DFT results

Formula, Symmetry, Case, Theory, Shortest interatomic distance to N in the bulk crystal [Å], "Lowdin charge of N, bulk [e]"
rhodium metal, "Fm-3m, No. 225", "interstitial nitrogen atom at the 1/2⟨110⟩ edge dislocation, Burgers vector 1/2⟨110⟩, line along ⟨112⟩, glide plane (111), one defect per 9.3 Å of line", PBEsol, 1.99, -0.58